DFT results

Zr2FeIn in P4/mmm, (110) surface, 4.4 Å film; HSE06 hybrid DFT (remark: doubtful: it includes the strain energy of another functional's geometry); surface energy γ 1.45 J/m^2
(100)-oriented TiPdAu$_2$ surface in Pmmn, No. 59, slab thickness = 9.4 Å; WC (remark: doubtful: it includes the strain energy of another functional's geometry); surface energy γ 1.50 J/m^2